Simulation summary

Crystal, Symmetry, System, Theory, Remark, Result
GaAl6BN8, P3m1, at the lattice parameters of InAl6BN8, r²SCAN, -, hole effective mass (harmonic mean over directions) 0.729 mₑ
C4H6, C2/m, ε_biax = -1.5% in the (001) plane, HSE06+D3(BJ), doubtful, hole effective mass (harmonic mean over directions) 1.211 mₑ
Cd4S3Se, Pm, +1.5% shear strain between [100] and [001], r²SCAN, -, hole effective mass (harmonic mean over directions) 0.381 mₑ; strain energy per atom 0.264 meV atom⁻¹; τ 0.213 GPa
C3ClN, P21/m, -, MN15-L, doubtful, hole effective mass (harmonic mean over directions) 1.682 mₑ